Computed values

According to r2SCAN+rVV10, amorphous Ge19In16As5Se60 (remark: a learned potential made the glass) has a density (d) of 4.868 g cm⁻³, an elastic modulus of 24.242 GPa, an average coordination number Z of 3.097, a mean bond distance of 2.549 Å and a formation energy of -0.324 eV per atom. At the r2SCAN+rVV10 level, 53Al₂O₃-47La₂O₃ glass (mol%) (remark: a learned potential made the glass) shows a mass per unit volume of 4.83 g cm⁻³. According to r2SCAN+rVV10, Si₀.₆₅Al₀.₂₃Ca₀.₁₂O₀.₉₅₇N₀.₅₃₈ glass (remark: a learned potential made the glass) has a density (d) of 2.780 g cm⁻³, an elastic modulus of 128.046 GPa, a mean cation coordination number of 4.299, a mean bond distance of 1.849 Å and a formation energy of -2.336 eV per atom. According to r2SCAN+rVV10, 43.9Al₂O₃-28.8HfO₂-14.4ZrO₂-12.9SrO glass (mol%) (remark: a learned potential made the glass) has a density (d) of 5.166 g cm⁻³, an elastic modulus of 142.890 GPa, a mean cation coordination number of 5.453, a mean bond distance of 2.022 Å and a formation energy of -3.412 eV per atom. At the r2SCAN+rVV10 level, 49.3In₂O₃-35.8SnO₂-14.9WO₃ glass (mol%) (remark: a learned potential made the glass) shows a density (d) of 6.735 g cm⁻³, an elastic modulus of 95.694 GPa, a mean cation coordination number of 5.633, a mean bond distance of 2.107 Å and a formation energy of -1.833 eV per atom. According to r2SCAN+rVV10, Si₀.₆₃La₀.₃₇O₁.₂₇₅N₀.₃₆ glass (remark: a learned potential made the glass) has a density (d) of 4.341 g cm⁻³, an elastic modulus of 98.750 GPa, a mean cation coordination number of 5.248, a mean bond distance of 2.128 Å and a formation energy of -2.867 eV per atom. At the r2SCAN+rVV10 level, amorphous Si29Sn29In26Zn16 oxide (remark: a learned potential made the glass) shows a density (d) of 5.318 g cm⁻³, an elastic modulus of 101.623 GPa, a mean cation coordination number of 4.991, a mean bond distance of 1.980 Å and a formation energy of -2.103 eV per atom. According to a learned potential, As₃₈Ge₁₃Te₄₉ glass has a mass per unit volume of 5.172 g cm⁻³, an atomic density of 31.012 atoms/nm³ and a MCN of 2.712. According to r2SCAN+rVV10, 47.1Ta₂O₅-21La₂O₃-31.9HfO₂ glass (mol%) (remark: a learned potential made the glass) has a density (d) of 7.673 g cm⁻³, an elastic modulus of 91.513 GPa, a mean cation coordination number of 6.219, a mean bond distance of 2.155 Å and a formation energy of -3.362 eV per atom. According to r2SCAN+rVV10, amorphous Si66Al34 oxynitride with 60% N (remark: a learned potential made the glass) has a mass per unit volume of 2.99 g cm⁻³. According to r2SCAN+rVV10, 79.5HfO₂-20.5Ta₂O₅ glass (mol%) (remark: a learned potential made the glass) has a density (d) of 8.992 g cm⁻³, an elastic modulus of 130.582 GPa, a mean cation coordination number of 6.207, a mean bond distance of 2.067 Å and a formation energy of -3.469 eV per atom. According to r2SCAN, Ta₆₆N₃₄ glass (remark: a learned potential made the glass; some cells are partly ordered) has a mass per unit volume of 14.5 g cm⁻³. According to r2SCAN+rVV10, Sb₈Se₉₂ glass (remark: a learned potential made the glass) has a mass per unit volume of 4.38 g cm⁻³. According to r2SCAN, amorphous Cu61Si39 (remark: a learned potential made the glass) has a density (d) of 6.292 g cm⁻³, an average coordination number Z of 10.443, a mean bond distance of 2.522 Å and a formation energy of 0.100 eV per atom. At the r2SCAN+rVV10 level, 66.7HfO₂-9.3Ta₂O₅-18.6ZrO₂-5.5PbO glass (mol%) (remark: a learned potential made the glass) shows a mass per unit volume of 8.45 g cm⁻³. At the r2SCAN+rVV10 level, 27.3Ga₂O₃-24.2In₂O₃-48.5ZnO glass (mol%) (remark: a learned potential made the glass) shows a mass per unit volume of 5.81 g cm⁻³. At the r2SCAN+rVV10 level, Zr₀.₅₇Hf₀.₄₃O₁.₁₀₆N₀.₅₉₆ glass (remark: a learned potential made the glass) shows a density (d) of 7.446 g cm⁻³, an elastic modulus of 156.511 GPa, a mean cation coordination number of 6.063, a mean bond distance of 2.144 Å and a formation energy of -2.946 eV per atom. According to a learned potential, amorphous Si79Al21 oxynitride with 33% N has a mass per unit volume of 2.643 g cm⁻³, an atomic density of 79.176 atoms/nm³ and a mean cation coordination number of 4.029. According to r2SCAN+rVV10, amorphous Ge48As20Se32 (remark: a learned potential made the glass) has a density (d) of 4.902 g cm⁻³, an elastic modulus of 37.600 GPa, an average coordination number Z of 3.187, a mean bond distance of 2.469 Å and a formation energy of -0.022 eV per atom. According to r2SCAN+rVV10, Ga₈Se₆₂S₃₀ glass (remark: a learned potential made the glass) has a density (d) of 3.694 g cm⁻³, an elastic modulus of 13.692 GPa, an average coordination number Z of 2.210, a mean bond distance of 2.297 Å and a formation energy of -0.030 eV per atom. At the r2SCAN+rVV10 level, Ag₁₄Ga₆Se₈₀ glass (remark: a learned potential made the glass) shows a density (d) of 5.131 g cm⁻³, an elastic modulus of 21.419 GPa, an average coordination number Z of 2.920, a mean bond distance of 2.514 Å and a formation energy of -0.023 eV per atom. According to r2SCAN+rVV10, 49.2HfO₂-39.1SiO₂-11.7Al₂O₃ glass (mol%) (remark: a learned potential made the glass) has a mass per unit volume of 5.61 g cm⁻³. At the r2SCAN level, Zr₆₃Al₂₂Cu₁₅ glass (remark: a learned potential made the glass) shows a density (d) of 6.075 g cm⁻³, an average coordination number Z of 12.123, a mean bond distance of 3.039 Å and a formation energy of -0.159 eV per atom. According to r2SCAN+rVV10, Ge₄₀Si₂₃S₃₇ glass (remark: a learned potential made the glass) has a density (d) of 3.296 g cm⁻³, an elastic modulus of 50.324 GPa, an average coordination number Z of 3.240, a mean bond distance of 2.331 Å and a formation energy of -0.181 eV per atom.